SiHCl3 on unpassivated InP(110), coverage 0.68 per nm², intact; RPBE-D3//r²SCAN+rVV10 (remark: the same calculation in r2SCAN+rVV10 missed its lab check; at best metastable, as a reacted form is lower in r2SCAN+rVV10); ΔE_ads (negative means binding): -0.36 eV
Sn(NMe2)4 adsorbed on bare wurtzite ZnO(10-10), coverage 0.75 per nm², intact; ωB97M-V//r²SCAN+rVV10 (remark: not checked against measurements); ΔE_ads (negative means binding): -3.59 eV